Calculated properties

| Formula | Symmetry | Case | measured | Theory | Result |
|---|---|---|---|---|---|
| trigonal Co2AlSi2 (cobalt aluminum silicide) | P3m1, #156 | - | - | r²SCAN | theoretical density 5.55 g/cc; cohesive energy 4.96 eV/atom; density of states at the Fermi level 0.268 per eV per atom |
| orthorhombic Ra2TiTcO6 (radium titanium technetium oxide) | Amm2, #38 | - | - | r2SCAN+rVV10 | formation energy per atom -2.9 eV/atom |
| monoclinic Cs2AuTaS4 (cesium gold tantalum sulfide) | C2, #5 | - | - | r2SCAN+rVV10 | average volume per atom 31 Å3/atom |
| orthorhombic BaTe (barium telluride) | Cmcm, #63 | - | BaTe (NaCl type (B1), Fm-3m): formation enthalpy -266 kJ/mol (298 K) | PBE | formation energy per atom -1.7 eV/atom |
| orthorhombic CsMgAlF6 (cesium magnesium aluminum fluoride) | Imma, #74 | - | - | r²SCAN | theoretical density 3.91 g/cc; E_hull (compound itself excluded from the hull) -44 meV per atom; cohesive energy 5.00 eV/atom |
| Y2Th4Ni2Zn | Immm | - | - | r2SCAN+rVV10 | average volume per atom 25 Å3/atom |
| monoclinic PdClF | P2_1/c, #14 | - | - | r²SCAN | theoretical density 4.70 g/cc; E_hull (compound itself excluded from the hull) 64 meV per atom; cohesive energy 3.07 eV/atom |
| monoclinic ScAl2SbTe6 | Pm, #6 | - | - | r2SCAN+D3 | computed bandgap energy 0.7 eV |
| RbLiMnO2 | I-4m2 | element: Mn | - | PBEsol+U+V (U and V by linear response) | highest PBEsol+U+V on-site magnetic moment 3.90 μB |
| cubic intermetallic LiLuRhPt | F-43m, #216 | - | - | r²SCAN | net spin moment 0.0 μB/atom |
| monoclinic IO3 | C2/m, #12 | - | - | r2SCAN+rVV10 | formation energy per atom -0.1 eV/atom |
| CuCl2 | Pnnm | - | - | r2SCAN+rVV10 | G-modulus 15 GPa; Young's modulus 38 GPa |
| triclinic NaCa4As3 (sodium calcium arsenide) | P1, #1 | gap: HSE06, wavelength: 589, thickness: 500 | - | an independent-particle absorption spectrum (r2SCAN, shifted to HSE06's gap) | computed blueshift of the optical absorption onset from the electronic band gap 0.10 eV; n(589 nm) 3.30; birefringence at a wavelength of 589 nm 0.144 |
| ZrRu2Zn | Fm-3m | - | - | r²SCAN | net spin moment 0.0 μB/atom |
| TiCr2Si6 | C222 | - | - | PBE | G-modulus 136 GPa; Young's modulus 323 GPa |
| Ag2Ni5O12 | P-1 | - | - | r²SCAN | average volume per atom 11 Å3/atom |
| CsGeIBr2 | P4/mmm | - | - | r2SCAN+rVV10 | theoretical density 4.59 g/cc; E_hull (compound itself excluded from the hull) 20 meV per atom; cohesive energy 2.97 eV/atom |
| cubic intermetallic BaCd2 | Fd-3m, #227 | - | - | r²SCAN | average volume per atom 30 Å3/atom |
| tetragonal Cu2MgO2 (copper magnesium oxide) | P4_12_12, #92 | - | - | HSE06 | computed bandgap energy 2.2 eV |
| trigonal KSnSbI6 | P312, #149 | - | - | r2SCAN+rVV10 | average volume per atom 44 Å3/atom |
| antifluorite Rb2O | - | - | density 4 g/cm³ (cubic, 298 K), cohesive energy 2.58 eV per atom (heats of formation) | PBE | theoretical density 3.83 g/cc; E_hull (compound itself excluded from the hull) -85 meV per atom; cohesive energy 2.45 eV/atom |
| triclinic CsLiAs2O6 | P1, #1 | - | - | r²SCAN | average volume per atom 16 Å3/atom |
| cubic intermetallic KSr2Tl | Fm-3m, #225 | - | - | r²SCAN | theoretical density 4.47 g/cc; E_hull (compound itself excluded from the hull) 133 meV per atom; cohesive energy 1.80 eV/atom |
| GeV4O10 | P42/mnm | - | - | r²SCAN | formation energy per atom -2.4 eV/atom |
| rhombohedral AgBiS2 (silver bismuth sulfide) | R-3m, #166 | - | - | r²SCAN | G-modulus 18 GPa; Young's modulus 51 GPa |
| orthorhombic MnPdF4 (manganese palladium fluoride) | Pnc2, #30 | - | - | r2SCAN+U | theoretical density 4.92 g/cc; E_hull (compound itself excluded from the hull) 23 meV per atom |
| rhombohedral HfTa3O6 (hafnium tantalum oxide) | R-3, #148 | - | - | HSE06 | computed bandgap energy 2.1 eV |
| triclinic Y6OsI10 (yttrium osmium iodide) | P-1, #2 | - | - | r2SCAN+rVV10 | formation energy per atom -1.4 eV/atom |
| Be4Ti3O8 | C2/m | - | - | PBE | net spin moment 0.0 μB/atom |
| tetragonal Zr5Os3C (zirconium osmium carbide) | P4/mmm, #123 | - | - | r²SCAN | average volume per atom 17 Å3/atom |
| orthorhombic ScTa2CoB4 (scandium tantalum cobalt boride) | Immm, #71 | - | - | r²SCAN | compression modulus 218 GPa |
| orthorhombic Cs2NiAs4 (cesium nickel arsenide) | Cccm, #66 | - | - | HSE06 | computed bandgap energy 0.6 eV |